Simulation summary

KCuAgI3 (potassium copper silver iodide) (Pmm2) | PET-MAD-S 1.6 (machine-learned potential) | min. optical phonon freq. at Γ (imag. as negative) 25.84 1/cm
Ir3Si (Pm-3m), on the lattice of Ni3Si | PET-OMat-S (machine-learned potential) | min. optical phonon freq. at Γ (imag. as negative) 165.0 1/cm
zinc oxide | r2SCAN | min. optical phonon freq. at Γ (imag. as negative) 92.25 1/cm
beta-GaAlO3 (C2/m), +1.2% biaxial strain in the (010) plane | MACE-MPA-0+D3(BJ) (machine-learned potential) | min. optical phonon freq. at Γ (imag. as negative) 121.3 1/cm